Calculated properties

| compound | symmetry | method | remark | result |
|---|---|---|---|---|
| V3As2 | P4/m | TM | - | density of states within about 0.4 eV of the Fermi energy 0.704 states/eV per atom; spin polarisation near the Fermi level 8.92 %; maximum site-projected spin moment 1.233 μB |
| perovskite YCrO3 | - | HSE06 hybrid DFT | not the ground state | theoretical bandgap 4.1 eV |